formula; space group; system; functional; remark; result
VAuAl; P4/nmm; (001) surface, ending in Au over Al; DFT-r2SCAN; -; electron work function 4.59 eV
C8H8DyNO9; P-1; (101) surface, ending in O over O and H; r2SCAN+rVV10; -; out-of-plane displacement of outer oxygen atoms (positive away from the slab centre) 0.05 Å
In2Ba3O6; I4/mmm, No. 139; indium-on-barium antisite defect (InBa), crystallographic site 2a located at 0, 0, 0; DD-RSH-CAM; -; "(+/0) level relative to the valence band maximum 3.09 eV; (+/0) level's depth below the conduction band minimum 0.01 eV"
VNb3Se8; R-3m, No. 166; -; r2SCAN+rVV10; -; "monolayer thickness excluding van der Waals radii 3.30 Å; strain ε of the layer when freed from the bulk 0.0 %; bulk interlayer spacing 6.41 Å; distance of closest approach between atoms of different layers 3.72 Å"
KNd(SO4)2·H2O; P21/c; O vacancy; DD-RSH-CAM; 4f levels left out; "(0/2-) level relative to the valence band maximum 7.84 eV; (0/2-) level's depth below the conduction band minimum 2.58 eV"
Cd2SO6H2; C2/c, No. 15; oxygen interstitial (O_i); r2SCAN with HSE06 band edges; -; "ZPL energy for hole capture by the -2 charge state 2.67 eV; reorganization energy for hole capture by the q = -2 defect 1.02 eV; average phonon energy for hole capture in charge state -2 49 meV; lower bound on the HR factor for hole capture at charge -2 20.8; classical hole capture barrier from the configuration coordinate diagram (initial charge -2) 0.68 eV; photoluminescence peak energy for radiative recombination of a valence-band hole with the defect in charge state -2 1.66 eV"
Cu2AgPS4(101) surface; I-42m, No. 121; outermost layer a half layer of Ag, subsurface S, from the bulk band edges; DFT-HSE06; -; ionization potential (IP) 5.57 eV
DyPd2Sn; Fm-3m; (100) surface, ending in 2 Pd over DySn; DFT-r2SCAN; -; electron work function 4.48 eV
In2Li2SiSe6; Cc, No. 9; chromium at the lithium position (CrLi), crystallographic site 4a located at 0, 0.1, 0; r2SCAN+rVV10 with HSE06 band edges; -; "(2+/+) level relative to the valence band maximum 0.25 eV; (2+/+) level's depth below the conduction band minimum 2.21 eV; (+/0) level relative to the valence band maximum 1.71 eV; (+/0) level's depth below the conduction band minimum 0.75 eV"
LaCrSb3; Pbcm; (100) surface, ending in 0.5 Sb (out of 2 Sb) over La; r2SCAN+rVV10; -; electron work function 3.74 eV
α-quartz SiO2; P3_221, No. 154; carbon–carbon defect pair (CO–CO); DFT-HSE06; -; "(0/-) level relative to the valence band maximum 5.92 eV; (0/-) level's depth below the conduction band minimum 1.86 eV"
ScHf3S6; C2/m; (131) surface, ending in ScHf3S6 over ScHf3S6; DFT-r2SCAN; -; direction-averaged surface stress (tensile positive) 1.0 N/m